Computed values

Al2Ir2La (I4/mmm); vdW-DF (remark: doubtful: it includes the strain energy of another functional's geometry); E_form: -0.89 eV per atom
PbNiF6 (R-3); PET-OMat-S (machine-learned potential) (remark: without LO-TO splitting); highest phonon wavenumber at q = 0 (without LO–TO splitting): 513 cm⁻¹
Os2Ca2Ge2C (C2/m), applied [010]–[001] shear of +3.6%; GGA-PBEsol (remark: without LO-TO splitting); highest phonon wavenumber at q = 0 (without LO–TO splitting): 947 cm⁻¹
Al3MgBa (F222); vdW-DF3-opt2; volume per atom: 24.9 Å3/atom
PtIr3Mo4 (Cmm2); GGA-PBEsol; θD from elastic constants: 464.9 K
scheelite-type CaMoO4 (I41/a), +0.5% biaxial strain in the (110) plane; GGA-PBEsol; frequency of the lowest Γ-point optical mode (negative values denote imaginary frequencies): 103.8 cm⁻¹
In2MgBa (Fm-3m); LDA; frequency of the lowest Γ-point optical mode (negative values denote imaginary frequencies): 71.42 cm⁻¹
HfZrNi2 (Amm2); HSEsol+SOC; electronic density of states near the Fermi level (within about 0.2 eV): 0.440 states/eV per atom; average Fermi velocity: 4.014 10⁵ m/s